Computed values

DD-r2SCAN gives an aluminum vacancy complexed with gallium substituting for aluminum in AlN (net spin moment: 2 μB for charge +1, 3 μB for charge 0) (remark: may be a broken-symmetry spin state; such values missed their lab check) a reorganisation energy λ for q = +1, starting at the q = 0 equilibrium geometry of 0.63 eV, a dimensionless Huang–Rhys coupling constant S for the defect relaxing in charge state +1 from its charge 0 geometry of 9.1, an effective phonon energy at charge +1, +1/0 configuration coordinate of 59 meV, a reorganisation energy λ for q = 0, starting at the q = +1 equilibrium geometry of 0.50 eV, a dimensionless Huang–Rhys coupling constant S for the defect relaxing in charge state 0 from its charge +1 geometry of 7.3 and an effective phonon energy at charge 0, +1/0 configuration coordinate of 54 meV.
DFT-HSE06 predicts that manganese substituting for aluminum in corundum (Al2O3) (net spin moment: 4 μB for charge 0, 5 μB for charge -1) (remark: such values missed their lab check) has a reorganisation energy λ for q = 0, starting at the q = -1 equilibrium geometry of 1.60 eV, a dimensionless Huang–Rhys coupling constant S for the defect relaxing in charge state 0 from its charge -1 geometry of 26, an effective phonon energy at charge 0, 0/-1 configuration coordinate of 54 meV, a reorganisation energy λ for q = -1, starting at the q = 0 equilibrium geometry of 1.71 eV, a dimensionless Huang–Rhys coupling constant S for the defect relaxing in charge state -1 from its charge 0 geometry of 30 and an effective phonon energy at charge -1, 0/-1 configuration coordinate of 50 meV.
HISS gives As on Si's site next to P on C's site in 4H-SiC (space group P63mc) (on the hexagonal site of C and the quasi-cubic site of Si, net spin 0 μB at charge +2 and 1 μB at charge +1, in a metastable form at charge +2) (remark: the same atoms are lower as another defect; one charge is never the lowest (negative U); the pair isn't bound at some charges; such values missed their lab check) a reorganisation energy λ for q = +2, starting at the q = +1 equilibrium geometry of 0.83 eV, a dimensionless Huang–Rhys coupling constant S for the defect relaxing in charge state +2 from its charge +1 geometry of 21, an effective phonon energy at charge +2, +2/+1 configuration coordinate of 36 meV, an effective phonon energy at charge +1, +2/+1 configuration coordinate of 31 meV and an emission bandwidth at 0 K for hole capture by a center of charge +1 of 0.45 eV.
DD-r2SCAN gives hydrogen at an interstitial site complexed with copper substituting for gallium in GaAs (net spin moment: 1 μB for charge 0, 0 μB for charge -1) (remark: such values missed their lab check) a reorganisation energy λ for q = 0, starting at the q = -1 equilibrium geometry of 0.07 eV, a dimensionless Huang–Rhys coupling constant S for the defect relaxing in charge state 0 from its charge -1 geometry of 4.4, an effective phonon energy at charge 0, 0/-1 configuration coordinate of 13 meV, a reorganisation energy λ for q = -1, starting at the q = 0 equilibrium geometry of 0.08 eV, a dimensionless Huang–Rhys coupling constant S for the defect relaxing in charge state -1 from its charge 0 geometry of 5.1 and an effective phonon energy at charge -1, 0/-1 configuration coordinate of 14 meV.
HISS predicts that an oxygen vacancy complexed with carbon substituting for oxygen in m-HfO2 (O sites with 4 Hf ligands, mean bond length 2.20 Å, and 3 Hf ligands, mean bond length 2.08 Å, net spin moment 1 μB when the charge is +3 and 0 μB when it is +2, metastable geometry at charge +3) (remark: it has rearranged away from the named sites; one charge is never the lowest (negative U); such values missed their lab check) has a reorganisation energy λ for q = +3, starting at the q = +2 equilibrium geometry of 1.09 eV, a dimensionless Huang–Rhys coupling constant S for the defect relaxing in charge state +3 from its charge +2 geometry of 37, an effective phonon energy at charge +3, +3/+2 configuration coordinate of 24 meV, a reorganisation energy λ for q = +2, starting at the q = +3 equilibrium geometry of 1.10 eV, a dimensionless Huang–Rhys coupling constant S for the defect relaxing in charge state +2 from its charge +3 geometry of 36 and an effective phonon energy at charge +2, +3/+2 configuration coordinate of 25 meV.